Calculated properties

Compound, Case, Functional, Remark, C_Q (e²qQ/h) of ¹⁷O [MHz]
low-density amorphous InGaZnO4 (5.53 g/cm³), "O atom (bonded to 2 In and 1 Ga at 1.83 to 2.23 Å), melt-quench model no. 5, without defects", HSE06 on r2SCAN geometries, such values missed their lab check; a learned potential made the glass, 5.94